Simulation summary

cubic H6Ir2Li (Fm-3m) was studied in r2SCAN, where its E_f equals -0.05 eV atom⁻¹.
Within r2SCAN+rVV10, tetragonal HfPZn (P4/nmm) is found to have an E_f of -0.75 eV atom⁻¹.
orthorhombic Ge3LaSc2 (Cmcm) was studied in r2SCAN, where its E_f equals -0.83 eV atom⁻¹.
Within HSE06, VSiO3 (R-3) is found to have an E_f of -2.67 eV atom⁻¹.